Calculations on a surface Co atom (bonded to 7 Si, and to Si of the adsorbate; 0.5 Å below the adsorbate-free surface's top heavy atom) beside reacted SiH2I2 (split into SiH2 (on Co and Si) and 2 × I (on Co and Si)) on bare CoSi2(111), ending in a Si-Co-Si trilayer (coverage 0.91 per nm²) with PBEsol ΔSCF on r²SCAN+rVV10 geometries (remark: its lab check passed, but had no case like this; other products may be lower) yield a core-level Co 2p3/2 binding-energy shift (relative to the substrate's own line) of 0.00 eV.
Calculations on a surface Co atom (bonded to 9 Co, and to Cl of the adsorbate; 0.1 Å above the adsorbate-free surface's top heavy atom; one of 6 alike) beside intact adsorbed MoCl5 on adsorbate-free Co(0001) (coverage 1.19 × 10¹⁴ cm⁻²) with PBEsol ΔSCF on r²SCAN+rVV10 geometries (remark: its lab check passed, but had no case like this; at best metastable, as a reacted form is lower; about the mean of a spin-split line) yield a core-level Co 2p3/2 binding-energy shift (relative to the substrate's own line) of -0.24 eV.